Calculated properties

Mn2FeCoNi2 (space group P3m1) by PBEsol+DMFT → largest long-lived d-shell local moment in the paramagnetic state 3.467 μB, largest instantaneous d-shell magnetic moment 3.639 μB
LaWO4 (space group C2/c), +2% biaxial strain in the (010) plane, other dimensions held by rMS-RPBEl → density of states N(E) averaged over approximately EF ± 0.4 eV 0.464 states/eV per atom
Cr2B (space group I4/mcm), +2% uniaxial strain along [001] by DFT (r2SCAN) → density of states N(E) averaged over approximately EF ± 0.2 eV 0.748 states/eV per atom, strain-induced change in total energy 4.544 meV per atom, uniaxial tensile stress (negative in compression) 7.833 GPa
LiTiRhGe (space group F-43m), on the lattice of LiHfRhGe by DFT-PBEsol → isotropic Poisson ratio (VRH) 0.259, aggregate compressional wave velocity VP 5.213 km/s, polycrystalline transverse sound velocity 2.974 km/s, elastic-constant Debye temperature TD 402.1 K
MoPt3Co2 (space group P-6m2) by HLE17 → magnetization M 0.67 μ_B/atom
MoCo4Al5 (space group P4/mmm) by MACE-MPA-0 (machine-learned potential) → C44 123.0 GPa, isotropic Poisson ratio (VRH) 0.282, aggregate compressional wave velocity VP 6.785 km/s, polycrystalline transverse sound velocity 3.740 km/s, elastic-constant Debye temperature TD 538.1 K
CdMoF6 (space group R-3), -0.8% biaxial strain in the (0001) plane by DFT-PBEsol → magnetization M 0.25 μ_B/atom
Pb5ZnSTe5 (space group P3m1) by PET-OMAD-S (machine-learned potential) → volume per atom 39.0 Å3/atom
SrCaPt2Al6 (space group Amm2) by DFT-PBEsol → density of states N(E) averaged over approximately EF ± 0.2 eV 0.438 states/eV per atom
ordered Ge1.5Si1.5N4 (space group C2), on the lattice of Sn3Si3N8 by GLLB-SC (remark: doubtful) → directional harmonic mean hole mass ⟨1/mh*⟩⁻¹ 1.700 m0
ordered Sn0.5Si0.5O2 (space group P312), P312 order with 12% unlike pairs by RS-DDH → computed band gap Eg 5.92 eV
Y3C2 (space group R-3m) by DFT (LDA) → density of states N(E) averaged over approximately EF ± 0.2 eV 0.382 states/eV per atom